First-principles data

| formula | symmetry | functional | volume [Å^3/atom] |
|---|---|---|---|
| In3 Se1 Zr5 | P6_3/mcm | DFT (r2SCAN) | 22.0 |